First-principles data

compound	symmetry	system	functional	theoretical band gap [eV]
Al2PAs	R3m	(11-20) surface, 4.0 Å film	PBE+D3(BJ)	2.10
eta-AuSn4	Ccce	-	TPSS	0.00
TaMo2	Cmcm, #63	-	GGA-PBEsol	0.00
CsNa2BO3	Pmmn	(100) surface, 14.7 Å film	GGA-PBE	2.05
Ag3In (10-10) surface	P-3m1, #164	10.4 Å thick layer	r²SCAN	0.00
Al2In2P2AsSb	Pmm2, #25	-	BLYP	0.23
Cs2CdCl2F2	I4/mmm, #139	-	rSCAN	3.91
WSeTe	P63mc, #186	2D slab, thickness of 2 layers	HSE06@PBE	1.31